{"compound": "clean α-Al2O3(0001) surface", "system": "surface Al atom (bonded to 3 O, and to I of the adsorbate; 0.4 Å above the adsorbate-free surface's top heavy atom; one of 3 alike) beside intact adsorbed HfI4, at a coverage of 0.73/nm²", "method": "PBEsol ΔSCF on r2SCAN+rVV10 geometries", "remark": "its lab check passed, but had no case like this; at best metastable, as a reacted form is lower", "Al 2p3/2 BE shift from the substrate signal [eV]": 0.23}